Computed values

formula; space group; case; theory; remark; result
α-quartz SiO2(0001) with 9.7 geminal silanols per nm², after 6.3 exchanges per nm² of OH for Cl; -; one impact of a neutral 25 eV Ar atom, incident along the normal, on a line that passes 1.52 Å from Cl 0.7 Å above the top and 1.33 Å from O 2.2 Å below the top, slab at 0 K, at the moment of the greatest force on the projectile; r2SCAN molecular dynamics; one trajectory, not a mean; "F_projectile 17.0 eV/Å; nearest-neighbour projectile–O separation dNN 1.80 Å; depth of the projectile relative to the highest host atom (positive below, negative above) 0.74 Å; projectile's kinetic energy 6.15 eV"
TiB2; P6/mmm; Sc migration by the vacancy mechanism, on Ti's site, paired with a vacancy of Ti; DFT-r2SCAN; "not checked against measurements; may not be converged with the cell's size"; binding energy of the solute–vacancy pair (positive values mean binding) -0.14 eV
fluorinated bixbyite In2O3(111) at a bridging F coverage of 3.4 nm⁻²; -; "F atom (in F5Mo; bonded to Mo; one of 3 alike) of reacted MoF6 (split into F5MoO (with O from the slab, on In) and F (on In)), coverage 0.56 × 10¹⁴ cm⁻²"; r2SCAN ΔSCF on r2SCAN+rVV10 geometries; "not checked against measurements; other products may be lower"; initial-state component of the F 1s binding energy shift with respect to F bound to Mo in gaseous MoF6 -0.78 eV
corundum (alumina); -; La(Al)–F(O) center, charge state 0, total spin 1/2, approximate point group C1; PBEsol on HSE06 geometries; this charge is never the stable one; "integrated spin density summed over all Al sites 0.40 electrons; integrated spin density summed over all F sites 0.12 electrons; integrated spin density summed over all La sites 0.20 electrons; integrated spin density summed over all O sites 0.28 electrons"
GaN (gallium nitride); -; Sc(Ga)–Be(Ga) center, charge -1, atom: Sc with 4 N at 2.04 to 2.11 Å, part of the defect; DFT-r2SCAN; -; QTAIM atomic charge of Sc in the ground state 1.87 e
amorphous Ga-Zn mixed oxide with a molar Ga-to-Zn ratio of 2:1; -; "Ga atom (with a share of the trapped electrons; neighbours O at 1.87, 1.89 and 1.91 Å; nearest metal Ga at 2.42 Å; 1.74 Å from the defect) at an O vacancy holding one H (charge -1; as H on metal; the missing O was bonded to 3 Ga; nearest metals Ga at 1.5 Å, Ga at 1.7 Å, Ga at 2.1 Å, Zn at 3.6 Å and Ga at 3.6 Å)"; DFT-r2SCAN; "a learned potential made the glass; metals trap two of the electrons"; increase in s-electron count within the atomic sphere relative to the same atom without the defect 0.11
amorphous mixed oxide of indium, gallium and zinc in the atomic proportions 1:4:1; -; "Ga atom (bonded to 4 O; 3.78 Å from the defect) at an O vacancy holding one H (charge -1; as H on metal; the missing O was bonded to 1 In, 2 Ga and 1 Zn; nearest metals Zn at 2.1 Å, In at 2.2 Å, Ga at 2.2 Å, Ga at 2.8 Å and Zn at 3.1 Å)"; HSE06 on r2SCAN geometries; "such values missed their lab check; a learned potential made the glass; it may ionize in a larger cell; metals trap two of the electrons, and in HSE06 such forms are almost never as stable as charge +1"; C_Q(⁷¹Ga) -5.1 MHz
monoclinic ZrO2; P21/c; C on O's site next to Mg on Zr's site, in its lowest form at each charge; DFT-r2SCAN; not checked against measurements; "relaxation volume for q = +4, EF at the VBM 10.0 Å³; relaxation volume in charge state +4 with the Fermi level at the conduction band minimum 10.5 Å³; linear strain dependence of the formation energy under in-plane biaxial tension on (001), defect charge +4, Fermi level pinned at the valence band edge -72 meV/%; first derivative of the defect formation energy with respect to tensile strain, [100] uniaxial stress, q = +4, Fermi level pinned at the top of the valence band 52 meV/%"
reaction SiH* → H* + Si* on Si-terminated Mo3Si(110) precovered with 14.8 Si per nm²; -; supercell area of 1.35 nm²; rev-vdW-DF2; "this method missed its lab check on clean surfaces' barriers; the layer has a lower arrangement that the search missed"; difference in gas-referenced transition-state energy between the covered and clean surfaces (covered − clean) 1.11 eV
HfZrO4; Pc; W on Hf's site next to interstitial O, polar orthorhombic phase, Hf and Zr in alternate (001) planes, charge -1, spin 1/2, about C1 symmetry, nucleus: O with 1 W at 2.10 Å, 2 Zr at 2.22 to 2.38 Å and 1 Hf at 2.31 Å, 2.1 Å from the atom with the most spin; r2SCAN on HSE06 geometries; the sign means little, as η is near 1; ¹⁷O quadrupole coupling constant 1.53 MHz
InGaAs2; -; recoiling As atom, CuAu-ordered zinc blende structure, bonded to 2 Ga and 2 In, 144-atom cell at 0 K, kicked along [1 -0.47 -0.69], 56° from pointing at a bonded neighbour, on a line that passes 1.2 Å from the In atom 4.8 Å ahead, one trajectory after a recoil of 13.1 eV; r2SCAN molecular dynamics; -; "E_pot(t = 61.86 fs) − E_pot(perfect crystal) 7.95 eV; E_pot(t = 89.78 fs) − E_pot(perfect crystal) 8.59 eV; E_pot(t = 136.16 fs) − E_pot(perfect crystal) 10.02 eV; E_pot(t = 203.66 fs) − E_pot(perfect crystal) 9.29 eV; E_pot(t = 300.84 fs) − E_pot(perfect crystal) 10.05 eV; E_pot(t = 450.84 fs) − E_pot(perfect crystal) 9.13 eV"
clean Mo(110); -; band of the symmetric Mo-N stretch of NH2 bonded to two Mo (one mode per cell) at the reacting site after the step NH3 → NH2* + H* (NH3 dissociates at a bond to H), 1.1 nm² surface cell; rev-vdW-DF2; "such values missed their lab check in r2SCAN+rVV10; the product may have lower forms"; wave number (harmonic) 508 cm^-1
reaction AlH3(N(CH3)3)* → AlH2(N(CH3)3)* + H* on Al-terminated Al3Ta(110) precovered with 7.2 CH3 per nm²; -; supercell area of 1.4 nm²; harmonic transition-state theory on RPBE//rev-vdW-DF2; "an adsorbed state may be short-lived; the layer has a lower arrangement that the search missed; only an estimate, as no saddle converged; may be too fast, as any rise to the separated fragments isn't counted; the reactant is unbound in this method, so this means little"; "log10 of the rate constant of the forward reaction in s⁻¹ at 200 °C 11.7; log10 of the rate constant of the forward reaction in s⁻¹ at 300 °C 11.9; log10 of the rate constant of the forward reaction in s⁻¹ at 400 °C 12.0"
amorphous hydrogenated silicon carbonitride (a-SiCN:H) containing 21 at.% hydrogen (Si46N32C26H28 model); -; reaction Si-H + HBr → Si-Br + H2 of one molecule with one Si-H bond, lowest obtained in a survey of bonds of the same type; rev-vdW-DF2 on r2SCAN+rVV10 geometries; "barely checked against measurements; the glass is a bond-switching model; this glass's gap and easiest reactions may be those of defects; probably about 0.2 eV too low, to judge by coupled cluster on molecules; the molecule may have easier ways to react"; reaction barrier measured from the free molecule and the empty glass -0.10 eV
rhombohedral Sb2Te3; R-3m; interstitial Ni; DFT-HSE06; "a lower state may be missing; a further charge may be stable; this method missed its lab check"; "upper limit of the stable charge-state range 1 e; q_min (lowest stable charge state) 0.00 e"
gas-phase ion-pair formation e⁻ + SiCl2(NMe2) → SiCl2⁻ + NMe2⁺ (rearranged) + e⁻; -; -; CCSD(T)//ωB97X-D3(BJ); not checked against measurements; thermochemical threshold at 0 K 6.86 eV
reaction Al(CH3CH(CH2)CH3)3* → Al(CH3CH(CH2)CH3)2* + CH3CH(CH2)CH3* on Al/Cu-terminated η2-CuAl(001) (axes b < c < a); -; -; optB88-vdW//rev-vdW-DF2; the same calculation in rev-vdW-DF2 missed its lab check; transition-state energy referenced to the vapor-phase reactant -1.54 eV
wurtzite CdS (P63mc) with Br on 1.39% of the S sites (2.8×10²⁰ cm⁻³); -; periodic array of neutral dopants, at the undoped r2SCAN+rVV10 lattice, no spin-orbit coupling; TASK on r2SCAN geometries; the same calculation in HSE06 missed its lab check; computed ΔEg on doping (host-like band edges) -0.029 eV
AlN (aluminum nitride); -; V(Al)–Hf(Al) center, charge 0, spin 1, about Cs symmetry, nucleus: Al with 4 N at 1.87 to 1.89 Å, 1.87 Å from the atom with the most spin, mean of 2 alike, the lower in isotropic coupling's size of 2 such; PBEsol on HSE06 geometries; the sign means little, as η is near 1; ²⁷Al quadrupolar coupling constant -3.16 MHz
first transition state in the aqueous cleavage of the P-O bond of PO(OH)2-OPO(OH)2 (a cluster model of phosphosilicate glass) by H3PO4; -; "3 further explicit waters, etchant at 1 mol/L, associative path; at this point: P-O forms and H transfer"; B3LYP-D4/C-PCM; -; "length of the P–O bond to the leaving group 1.581 Å; imag. freq. (abs. value) 118 cm^-1; interatomic distance r(P-O) for the developing bond 1.995 Å; attack angle relative to the bond to the leaving group 86 deg"
monoclinic hafnium oxide; -; H(i)–Ti(Hf) center, total magnetic moment 0 μB for q = -1 and 1 μB for q = -2, metastable configuration at q = -1; DD-r2SCAN; "one charge is never the lowest (negative U); the pair isn't bound at some charges; such values missed their lab check"; free-to-bound emission linewidth at 0 K (electron capture in charge state -1) 0.61 eV
the gas-phase dissociative electron attachment e⁻ + SeCl(NHtBu) → Se(NHtBu)⁻ + Cl; -; -; r2SCAN-D4//ωB97X-D3(BJ); not checked against measurements; thermochemical threshold at 0 K 1.29 eV
beta-silicon nitride; -; H(i)–Ge(Si) center, total magnetic moment 1 μB for q = -2 and 0 μB for q = -3, metastable configuration at q = -2; DFT-r2SCAN; "it has rearranged away from the named sites; one charge is never the lowest (negative U); the pair isn't bound at some charges"; "ΔQ (-2/-3) 3.45 amu^½ Å; largest shift in atomic position between the relaxed -2 and -3 charge states 0.51 Å"
IrCl3 adsorbed on Si-terminated IrSi(011) (axes b < a < c) precovered with 3.8 N(CH3)2 per nm²; -; supercell area of 1.57 nm²; optB88-vdW//rev-vdW-DF2; "the same calculation in rev-vdW-DF2 missed its lab check on clean surfaces; the layer rearranges into a higher form than its reference, and a lower one may exist; an adsorbed state may be short-lived; it may split as it lands; a bond is so stretched that an adsorbate may be little more than its pieces"; adsorption energy difference from the bare surface (positive if weaker) 0.49 eV
a-Ta2O5 functionalized with OH at 4.7 groups/nm²; -; "O atom (in C4H13N2OTi; bonded to H and Ti; donating an H bond to O) of the adsorbed product of the step O-Ti(NMe2)3* + H2O → O-Ti(NMe2)2(OH)* + HNMe2 (earlier: Ti(NMe2)4 binds at O-H and loses NMe2 as HNMe2), coverage 0.79 × 10¹⁴ cm⁻²"; HSE06 ΔSCF on r2SCAN+rVV10 geometries; "not checked against measurements; one small patch, and a learned potential made the glass; the surface is metastable, as it has a lower form; the product may have lower forms"; O 1s binding energy shift relative to O bonded to 2 H in gas-phase H2O -4.22 eV
Si(110) slab with H atoms on the remaining surface sites; -; band of the Si-H stretch of SiH bonded to three Si (4 modes per cell) beside the reacting site before the step SnCl4(g) → SnCl3* + Cl* (at two bonded surface atoms (bare Si and bare Si)), 1.3 nm² surface cell; rev-vdW-DF2; -; average length of the stretching bonds 1.508 Å
amorphous In-Ga-Zn oxide (In:Ga:Zn = 1:3:2); -; "O atom (bonded to 3 Ga; to 2 Ga without the defect; 2.83 Å from the defect) at an O vacancy with one H 3.6 Å away (charge -1; as H on metal; the missing O was bonded to 1 Ga and 3 Zn; the metals nearest to the vacant site are Zn at 1.2 Å, Ga at 1.6 Å, Zn at 2.4 Å, Ga at 3.0 Å and Ga at 3.5 Å)"; DFT-r2SCAN; "such values missed their lab check; a learned potential made the glass; metals trap two of the electrons, and in HSE06 such forms are almost never as stable as charge +1"; "C_Q(¹⁷O) 4.17 MHz; electric-field-gradient (EFG) asymmetry η 0.52"
β-gallium oxide; -; Li(Ga)–F(O) center, charge +1, spin 1, on the Ga site with 4 O at a mean 1.84 Å and the O site with 3 Ga at a mean 1.91 Å, about Cs symmetry, nucleus: Li with 3 O at 1.83 to 1.93 Å and 1 F at 1.88 Å, part of the defect, 1.93 Å from the atom with the most spin; PBEsol on HSE06 geometries; -; "⁷Li isotropic hyperfine coupling constant -1.90 MHz; anisotropic ⁷Li hyperfine constant b (A∥ = a + 2b) -0.90 MHz; e²qQ/h for ⁷Li 0.13 MHz; spin-up minus spin-down electron count in the atom's Voronoi cell -0.004 electrons"
tetragonal PbTiO3(001) thin film (space group P4mm) with platinum (001) top and bottom electrodes shorted together; -; 17 cation planes thick, ending in PbO, fcc Pt strained to fit the film, abrupt single-domain model, with Ba in place of all the outermost cations at its top interface, at the top electrode; LDA on r2SCAN+rVV10 geometries; "the same calculation in r2SCAN+rVV10 missed its lab check; carriers spilled into the film in r2SCAN+rVV10, so barriers and fields reflect a pinned band edge, not the interface; includes any change in the interface's bonding"; change in electron barrier height on polarisation reversal (pointing away from the electrode minus towards it) 1.41 eV
bilayer of MoSiGeN4 (N-Si-N-Mo-N-Ge-N from the bottom) on WSi2N4 in AbBcBbA BcCaCcB stacking; -; stacking sequence read from the bottom up, capital letters denote anions, lattice-matched by strain; DFT (LDA); not checked against measurements; "VBM relative to the vacuum level above -5.669 eV; conduction band minimum relative to the top vacuum level -4.498 eV"
reaction Ir(CH2CHCHCH2)Cp(g) + 2/3 O2(g) → Ir(s) + CpH(g) + 5/6 CH2CHCHCH2(g) + 2/3 CO2(g); -; -; rev-vdW-DF2; this method missed its lab check, putting depositions too far uphill; "reaction energy without zero-point or thermal corrections -3.34 eV; free energy change of the reaction at 200 °C, 1 bar of each gas -4.09 eV; free energy change of the reaction at 300 °C, 1 bar of each gas -4.24 eV; free energy change of the reaction at 400 °C, 1 bar of each gas -4.39 eV"
dissociation of adsorbed CH3OH into adsorbed CH2OH and H on O-precovered Ru(0001) (11.8 O atoms per nm²); -; supercell area of 1.02 nm²; RPBE//rev-vdW-DF2; the barrier may be too high, as the path starts above the reactants' lowest state; "ETS − EIS, with the adsorbed reactant as initial state 1.35 eV; reverse activation energy relative to the separately adsorbed products 0.57 eV; transition-state energy referenced to the vapor-phase reactant 1.37 eV; difference in gas-referenced transition-state energy between the covered and clean surfaces (covered − clean) 0.61 eV"